According to PBEsol, Ba3SiAlSn2 (No. 44) has a compression modulus of 36 GPa.
According to PBEsol, HfCo5 (No. 65) has a total magnetic moment per atom of 0.90 μB per atom.
At the GW (G0W0 from r²SCAN) level, SrAu2GeS4 (No. 23) shows a calculated energy gap of 1.66 eV.
At the PET-OMat-S (machine-learned potential) level, CoCuAl (No. 156) shows a lowest optical-branch frequency at the BZ center (negative for an imaginary mode) of 69.99 cm^-1.
At the SOGGA level, Fe3As (Pm-3n) shows a lowest optical-branch frequency at the BZ center (negative for an imaginary mode) of 124.8 cm^-1.
At the PBEsol level, MgBe2Zn3Te6 (No. 156) shows an orientationally averaged effective hole mass (harmonic average) of 0.311 m_0.
According to r2SCAN, GeSe2 (No. 43) (+5.4% shear strain between [100] and [010]) (remark: doubtful) has an orientationally averaged effective hole mass (harmonic average) of 4.026 m_0.
According to PBEsol+SOC, Sc4TiSe3 (Cmmm) (remark: not the ground state) has a total magnetic moment per atom of 0.39 μB per atom.
According to r2SCAN, LiCd2GaSe3S (P1) has a volume per atom of 25.2 Å^3/atom.
According to PBEsol, LiAgC2 (No. 187) (-1.5% biaxial strain in the (0001) plane) has a calculated smallest valence-to-conduction band gap at the same k-point of 1.922 eV.
At the RPA@r²SCAN level, LaTlSeTe (No. 160) shows an enthalpy of formation of -1.40 eV per atom.
At the HSE06 level, Cd2Zn4S2TeSe3 (No. 8) (+1% uniaxial strain along [001]) shows a cell length a of 21.45 Å, a unit-cell parameter b of 4.112 Å, a lattice constant c of 7.217 Å, a density ρ of 5.079 g/cm3, an average nearest-neighbor distance of 2.450 Å and a smallest first-neighbour distance of selenium of 2.457 Å.